Simulation summary

When an O atom (bonded to 2 Si at 1.59 to 1.61 Å with an angle of 148°; 1.6 Å into the amorphous SiO2 from the Si/SiO2 interface at the channel's lower face) in a stack of Al2O3/SiO2 on Si(001) is calculated with HSE06 ΔSCF (remark: atoms' shifts narrowly missed their lab check; one small model of the interface), the O 1s XPS chemical shift referenced to the mean line in the interior of the amorphous SiO2 above the channel is -0.54 eV.
When a Zn atom (neighbours O at 1.87, 1.97 and 1.97 Å; H at 1.68 Å; nearest metal In at 2.66 Å; 1.68 Å from the defect) at interstitial H (charge -1; as H on metal; nearest metals Zn at 1.7 Å, In at 1.8 Å, Zn at 2.6 Å, Ga at 3.2 Å and Zn at 3.2 Å) in amorphous In-Ga-Zn-O (In:Ga:Zn = 1:1:4) is calculated with r²SCAN (remark: such values missed their lab check; a learned potential made the glass; usually not the lowest form at this charge), the ⁶⁷Zn quadrupolar coupling constant C_Q is -19.7 MHz and the electric field gradient asymmetry parameter is 0.59.
We ran r²SCAN on a Na interstitial defect in α-aluminium oxide (defect charge of +1) and found that its distance between Na and its 6 nearest O neighbours is 2.03 angstrom, its k_stretch(Na–O) for the 6 nearest O atoms is 7.4 eV/Å², its distance between Na and its 2 nearest Al neighbours is 2.20 angstrom and its k_stretch(Na–Al) for the 2 nearest Al atoms is 7.6 eV/Å².
When a freestanding [001]-oriented nanowire, 1.28 nm in diameter, of tungsten silicide (WSi2) in I4/mmm, tetragonal (wire stoichiometry W25Si50, 75 atoms in the 1D unit cell, temperature 300 K, axial current flow) is calculated with RPBE on rescaled r²SCAN geometries (remark: not checked against measurements), the G_ball is 9.73 G₀, the area-normalized ballistic conductance is 0.573 ×10¹⁵ S/m², the Sharvin conductance per unit area relative to the bulk value is 4.02 and the conductivity relative to bulk at the same constant relaxation time is 2.07.
When the reaction O-H* + Ru(tmm)(CO)3 → O-Ru(CO)3(tmm·H)* (Ru(tmm)(CO)3 = tricarbonyl(trimethylenemethane)ruthenium) at a full inhibitor layer of trimethoxy(phenyl)silane (bound by SiPh(OMe)3 + H* → SiC8H11O2* + CH4O; 2.1 per nm²) on amorphous SiO2 with 4.1 OH per nm² (1.45 nm² cell) is calculated with ωB97M-V//r²SCAN+rVV10 (remark: not checked against measurements; one patch of a glass that a learned potential made; the slab has a lower form), the energy of the transition state with respect to the separated reactants is 0.83 eV, the Ea from the adsorbed state is 1.57 eV, the ΔETS = ETS(with inhibitor) − ETS(without inhibitor), best site on each surface is 0.70 eV and the ΔE_rxn (separated reactants → adsorbed products) is -0.20 eV.
When an In atom (bonded to 5 O; 3.80 Å from the defect) at an O vacancy (charge 0; the missing O was bonded to 1 In and 3 Zn; nearest metals In at 1.5 Å, Zn at 1.7 Å, Zn at 2.4 Å, Zn at 2.4 Å and In at 3.4 Å) in amorphous InZnO_x (In/Zn = 1/1) is calculated with LAK on r²SCAN geometries (remark: such values missed their lab check, which had only other elements; a learned potential made the glass), the C_Q(¹¹⁵In) is -137 MHz.
When the Rh(111) surface reaction Cp → cyclo[CCHCHCHCH] + H (all species adsorbed) is calculated with harmonic transition-state theory on rev-vdW-DF2 (remark: this method missed its lab check on barriers), the log10(kf/s⁻¹) at 200 °C is 2.8, the log10(kf/s⁻¹) at 300 °C is 4.7, the log10(kf/s⁻¹) at 400 °C is 6.0 and the 300 °C reverse rate constant per site at unit coverages, log10(k/s⁻¹) is 9.4.
We ran rev-vdW-DF2 on the cyclic surface species cyclo[CH(SiCl)CHCHCHCH] on the mixed cobalt/silicon-terminated CoSi2(110) face and found that its shortest Si-Co distance (adsorbate Si, surface Co) is 2.21 angstrom, its shortest bond between an Si atom of the adsorbate and an Si atom of the surface is 2.36 angstrom, its shortest C-Si distance (adsorbate C, surface Si) is 1.98 angstrom, its shortest C-Co distance (adsorbate C, surface Co) is 2.10 angstrom, its adsorbate Cl–Si bond length is 2.09 angstrom and its adsorbate Si–C bond length is 1.90 angstrom.